First-principles data

At the RPBE//r²SCAN+rVV10 level, the reaction CH3* + H* → CH4(g) (recombinative desorption) at two bonded surface atoms (Ga-CH3 and Bi-H) on otherwise clean GaAs(110) (1.35 nm² cell) (remark: r2SCAN+rVV10 missed its lab check on barriers) shows an activation barrier of 0.82 eV and a reverse barrier (from the adsorbed products) of 2.01 eV.
According to r²SCAN+rVV10, the band of the bend of SnH bonded to three Si (2 modes per cell) at the reacting site after the step GeH4(g) → GeH3* + H* (at the two atoms of one dimer (bare Si and bare Sn)) on Si(001)-2×1 surface without adsorbates (cell area 2.4 nm²) (remark: not checked against measurements; the product may have lower forms) has an infrared intensity (per cell, field normal to the surface) of 0.6 km/mol.
According to r²SCAN+rVV10, the etch step (*Ge)Ge(OH)3 + HF(g) → *GeH + GeF(OH)3(g) (HF breaking the last Ge-Ge back bond; once the site has reacted with 2 H2O) on germanium (100) surface in the 2×1 reconstruction with one hydrogen atom at each end of every dimer (1.28 nm² surface cell) (remark: this method missed its lab check on barriers) has an activation barrier (from the adsorbed state) of 1.87 eV and a transition-state energy (relative to the separated reactants) of 1.24 eV.
At the HSE06-D3(BJ)//r²SCAN+rVV10 level, the etch step *HfBr2 + HBr(g) → *HfBr2-Br + H (on 1 O), where Br is shared with Hf (HBr splitting its H-Br bond; once the site has reacted with 2 HBr) on bare m-HfO2(001) surface (1.06 nm² surface cell) (remark: not checked against measurements; the surface is metastable, as it has a lower form) shows an activation barrier (from the adsorbed state) of 0.04 eV, a transition-state energy (relative to the separated reactants) of -0.35 eV and an overall barrier (largest rise from any state to a later one) of 0.04 eV.
At the HISS level, a Si dangling bond with three N back-bonds where As replaces the Si, near the Si3N4/GaN interface on the polar faces (N-face (000-1) GaN/a-Si3N4 interface 2, 1.0 Å into the Si3N4) (remark: one site in one model; shallow levels aren't counted; includes a wider rearrangement of the stack) shows a stable charge with the Fermi level at the VBM of GaN of 1 e and a stable charge with the Fermi level at the CBM of GaN of -2 e.
According to PBE0-D3(BJ)//ωB97X-D3(BJ), the association complex formed by WH2(O)F2 and BH3 in the gas phase before they exchange ligands to yield WH3(O)F and BH2F (spin multiplicity 1) (remark: not checked against measurements) has an enthalpy at 298 K relative to the separated reactants of -106.3 kJ/mol.
At the optB88-vdW//rev-vdW-DF2 level, breakdown of AlH(CH3)2F already adsorbed on Al/Ru-terminated RuAl(110) into AlH(CH3)F* and CH3* (remark: the same calculation in rev-vdW-DF2 missed its lab check) shows an activation barrier from the adsorbed reactant of 0.21 eV.
According to rev-vdW-DF2, the band of the torsion of OH bonded to Si (one mode per cell) at the reacting site before the step O-Hf(OMe)3* + H2S → O-Hf(OMe)2(SH)* + MeOH (earlier: Hf(OMe)4 monomer binds at O-H and loses OMe as MeOH) on (101) surface of α-cristobalite SiO2 with 4.9 Q³ silanols/nm² (cell area 1.6 nm²) (remark: such values missed their lab check in r2SCAN+rVV10) has a harmonic wavenumber of 761 cm-1.
According to r²SCAN, an O atom (bonded to 3 Ga; 3.56 Å from the defect) at interstitial H (charge -1; as a hydroxyl; nearest metals Ga at 2.5 Å, Ga at 2.5 Å, Ga at 2.8 Å, Ga at 2.9 Å and Ga at 3.1 Å) in glassy Ga2O3 (remark: such values missed their lab check; a learned potential made the glass; metals trap two of the electrons) has a quadrupole coupling C_Q of ¹⁷O of 6.02 MHz and a field-gradient asymmetry η of 0.38.
According to HSE06-D3(BJ)//r²SCAN+rVV10, the etch step *NH + HCl(g) → Cl (on 1 Al) + *NH-H (HCl splitting its H-Cl bond) on AlN(10-10) with each surface Al terminated by one F and each surface N by one H (0.93 nm² surface cell) (remark: the product has a lower form) has a theoretical gap of the thin slab with its surface states (with the products adsorbed) of 6.03 eV.
According to HISS + one-dimensional multiphonon theory with HSE06 coupling, the complex formed by Ca replacing Ga and P replacing N in gallium(III) nitride (overall spin moment 1 μB when the defect charge is 0, 0 μB when it is -1) (remark: the pair isn't bound at some charges; from an extrapolated curve; other routes probably dominate; such values missed their lab check badly, and real capture can be far faster) has a direct multiphonon capture cross-section at 300 K (hole capture at charge -1) of 3.8e-19 cm².
At the r²SCAN with HSE06 band edges level, Be replacing Al in Al3YN4 (Cm) (alloy with ordered site occupancy, 2a crystallographic site with 4 adjacent nitrogen atoms, 1.92 Å away on average) (remark: this method missed its lab check on levels) shows a zero phonon line (electron capture at charge 0) of 2.46 eV, a relaxation energy (electron capture at charge 0) of 0.69 eV, a mean phonon energy (electron capture at charge 0) of 56 meV, a classical barrier to nonradiative capture (electron capture at charge 0) of 1.13 eV and an emission width at 300 K (electron capture at charge 0) of 0.52 eV.
At the r²SCAN level, a Pt interstitial defect in tetragonal BTO (P4mm) (remark: the perfect host is probably unstable at 0 K) shows a Bader charge of the Pt atom (defect charge +4) of 1.16 e, a Bader charge of the Pt atom (defect charge +3) of 1.00 e and a Bader charge of the Pt atom (defect charge +2) of 0.76 e.
At the r²SCAN+rVV10 level, wz-GaN with a cation-site Lu concentration of 33.3% (+1% biaxially strained (0001) film, disorder represented by a single Ga32Lu16N48 SQS, concerted polarization flip through the flat-layered hexagonal structure) (remark: not checked against measurements) shows a switching barrier of 293.5 meV per formula unit, an energy of the reversed state relative to the start, with the dopants left in place of 1.3 meV per formula unit and a spontaneous polarization (half the charge switched along c) of 106.1 μC/cm².
At the rev-vdW-DF2 level, Ni(EtCp)2 adsorbed on Al/Ni-terminated NiAl(110) precovered with 11.0 H per nm² (surface cell area 1.64 nm²) (remark: this method missed its lab check on clean surfaces) shows an adsorption energy (negative if bound) of -0.91 eV and a change in adsorption energy from the clean surface (positive if weaker) of 0.13 eV.
According to rev-vdW-DF2, AlH2* on Al/Cu-terminated η2-CuAl(001), Miller indices in the b < c < a setting has a net Bader charge on the adsorbate of -0.73 e, a work function change on adsorption (one adsorbate per 1.23 nm²) of 0.08 eV and a highest harmonic wavenumber of the adsorbate of 1375 cm-1.